First-principles data

Compound	Space group	System	Method	Remark	Result
gaseous La(NH2)2	-	name: diamidolanthanum	binary-encounter-Bethe (BEB) theory on Hartree-Fock orbitals with an ωB97M-V threshold	not checked against measurements; Hartree-Fock's electronic state may differ from DFT's	Maxwellian EII rate coefficient at kT_e = 2 eV 5.2e-15 m³/s; Maxwellian EII rate coefficient at kT_e = 3 eV 1.6e-14 m³/s; Maxwellian EII rate coefficient at kT_e = 5 eV 4.7e-14 m³/s; Maxwellian EII rate coefficient at kT_e = 10 eV 1.4e-13 m³/s
bare anatase TiO$_2$(101)	-	reaction Ti(OCH3)2* + CH3OH(g) → Ti(OCH3)3* + H* (on O) at a top Ti atom (originally bonded to 5 O), A = 1.55 nm² per surface cell	ωB97M-V//r2SCAN+rVV10	not checked against measurements; a state may be metastable; the last uptake includes an O atom's return to its site	reaction energy of ligand uptake -0.53 eV
InGaZnO$_4$	P2/m, #10	zinc-site lithium complexed with an indium-site vacancy (LiZn–VIn), cations ordered, In site, first shell of 6 O with mean distance 2.19 Å, m$_{tot}$ = 2 μB at q = 0 and 1 μB at q = -1	HSE06 + one-dimensional multiphonon theory	the same atoms are lower as another defect; such values missed their lab check badly, and real capture can be far faster	electron trapping cross-section at 300 K, direct multiphonon mechanism, trap charge 0 before capture 3e-17 cm²; electron trapping cross-section at 150 K, direct multiphonon mechanism, trap charge 0 before capture 9.7e-18 cm²; electron trapping cross-section at 450 K, direct multiphonon mechanism, trap charge 0 before capture 6e-17 cm²; nonradiative electron capture coefficient at 300 K, direct multiphonon emission, for a center initially in charge state 0 6.9e-10 cm³/s; local Arrhenius activation energy of the electron-capture cross-section σ$_n$ at about 300 K, trap charge 0 before capture 0.05 eV
O_i defect in amorphous In-Ga-Zn oxide, cation ratio In:Ga:Zn = 1:2:1	-	site with a peroxo group for q = 0, binding Ga (1.87 Å) and Zn (2.22 Å) through one O, Zn (1.96 Å) and In (2.15 Å) through the other	HISS	a learned potential made the glass; not checked against measurements, and a related check on crystals missed; a single hole may be bound too weakly; one site in one model	(0/1-) level's depth below the conduction band minimum 0.54 eV; (1-/2-) level's depth below the conduction band minimum 2.30 eV; (0/1-) level relative to the valence band maximum 3.23 eV; (1-/2-) level relative to the valence band maximum 1.47 eV
clean Cu(111) surface	-	tetraisopropoxohafnium adsorbed on a full inhibitor layer of butanethiol (bound by BuSH → C4H9S* + ½ H2; 6.1 per nm²), less one molecule per cell,, slab cell with a surface area of 1.48 nm²	transition-state theory on r2SCAN+rVV10	not checked against measurements; with estimated vibrations	k$_B$ T² d ln k$_{des}$/dT for molecular desorption at 250 °C 0.79 eV; log10 of the pre-exponential for desorption of the adsorbed molecule without reaction, in s⁻¹, at 250 °C 19.9; decadic logarithm of the molecular desorption rate constant in s⁻¹ at 150 °C 10.4; decadic logarithm of the molecular desorption rate constant in s⁻¹ at 250 °C 12.2
monoclinic (P21/c) HfO2 with C on 3.12% of the cation sites	-	stress-free, one quasi-random Hf31CO64 cell	r2SCAN meta-GGA	-	mean static relative permittivity at constant strain 17.0; lowest principal static κ at fixed strain 14.6; median principal value of the static relative permittivity tensor, constant strain 17.7; highest principal component of the static clamped-strain permittivity 18.7
Si0.5Ge0.5(100)-(2×1), with one H on each dimer atom	-	band of the bend of GeH bonded to two Ge and Si (mixed with the bend of GeH bonded to Ge and two Si; 2 modes per cell), 1.2 nm² cell	DFT (PBEsol)	not checked against measurements; one random arrangement of the alloy; rough, from few k-points	total in-plane IR intensity per cell (both components added) 510 km/mol
Ge	-	substitutional carbon complexed with a monovacancy (CGe–VGe), total spin moment of 1 μB in the -1 charge state and 2 μB in the -2 charge state	HISS	the spin is unsure; such values missed their lab check	E$_{em}$^vert (e⁻ capture, initial q = -1) 0.37 eV; vertical absorption energy for exciting an electron from the defect at charge -2 to the conduction band 0.60 eV; vertical emission energy for radiative capture of a hole by the defect in charge state -2 0.46 eV; vertical photoionization energy for hole emission from charge state -1 0.70 eV
clean Ru(0001) surface	-	surface Ru atom (bonded to 9 Ru, and to S of the adsorbate; 0.1 Å above the adsorbate-free surface's top heavy atom; one of 3 alike) beside adsorbed atomic S, coverage = 0.99/nm2	r2SCAN ΔSCF on r2SCAN+rVV10 geometries	-	Fermi-referenced Ru 3d5/2 XPS binding energy calibrated to a single measured peak 279.73 eV; Ru 3d5/2 CLS relative to the substrate component -0.26 eV; ΔBE_initial(Ru 3d5/2) vs. substrate peak -0.21 eV; Ru 3d5/2 core-level shift from the substrate line (final-state part only) -0.05 eV
single Ni adatom at a B-type step on Ni(111)	-	-	transition-state theory on r2SCAN+rVV10 with RPBE's prefactor	this method missed its lab check on barriers	on-terrace surface-diffusion hopping rate per path at 25 °C 8.7e+10 s⁻¹
single-silanol-terminated (101) surface of α-cristobalite SiO$_2$ with a hydroxyl density of 4.9 nm⁻²	-	etch step (*O)3GeF + HF(g) → (*O)2GeF2 + *OH (HF breaking the Ge-O back bond; Ge in place of the reacting Si atom), 1.63 nm² slab model	HSE06-D3(BJ)//r2SCAN+rVV10 with a CCSD(T) cluster correction	r2SCAN+rVV10 missed its lab check on barriers; a lower path may exist	E(TS) − E(adsorbed reactants) 1.63 eV; E$_{TS}$ (relative to separated reactants) 1.02 eV; backward activation energy E$_a$,b 1.10 eV
Pt2Al3	P-3m1	Pt on Al's site, the 1a Al site	r2SCAN + dilute-defect thermodynamics	not checked against measurements	effective energy of formation of the defect at low temperature, stoichiometric crystal 2.94 eV
hydroxylated monoclinic-phase HfO$_2$ ($\bar{1}$11), OH site density 2.3 per nm² terminal plus 2.3 per nm² bridging	-	reaction O-H* + HfI4 → O-HfI3* + HI (first ligand exchange), lateral cell area of 1.31 nm²	rev-vdW-DF2//r2SCAN+rVV10	r2SCAN+rVV10 missed its lab check on barriers; a higher saddle may lie on the way; a lower path may exist	TS energy vs. separated reactants -1.35 eV; activation energy of the reverse reaction starting from the adsorbed products 0.52 eV
amorphous In-Ga mixed oxide with a molar In-to-Ga ratio of 1:1	-	In atom (bonded to 6 O; to 5 O without the defect; 2.53 Å from the defect) at interstitial H (charge -1; as a hydroxyl; nearest metals In at 2.4 Å, Ga at 2.5 Å, In at 2.5 Å, In at 2.7 Å and Ga at 3.0 Å)	r2SCAN meta-GGA	such values missed their lab check, which had only other elements; a learned potential made the glass; metals trap two of the electrons, and in HSE06 such forms are almost never as stable as charge +1; includes a lasting rearrangement of the glass	¹¹⁵In NMR quadrupolar coupling parameter C_Q 152 MHz; asymmetry parameter η of the electric field gradient tensor 0.37
CaF2-type CoSi$_2$	-	cobalt-site nickel (NiCo)	DFT (PBEsol)	not checked against measurements	relaxation volume 0.8 Å3; strain derivative of the formation energy under tensile biaxial strain in the (001) plane -7 meV/%; slope of defect formation energy vs. axial tensile strain, uniaxial stress in the [100] direction -2 meV/%
clean W(110) surface	-	C atom (bonded to 3 C and Ru; one of 3 alike) of intact adsorbed (2,4-dimethylpentadienyl)(ethylcyclopentadienyl)ruthenium, coverage = 0.88/nm2	r2SCAN ΔSCF on r2SCAN+rVV10 geometries	its lab check passed, but had no case like this; partly dissociated, with a bond stretched by over 18%	Fermi-referenced C 1s XPS binding energy calibrated to a single measured peak 284.95 eV